According to r2SCAN+SOC, ordered Na0.5Li0.5CuO2 [Cm] has a spin splitting ΔE_VB of 6 meV and a conduction-band spin splitting of 3 meV.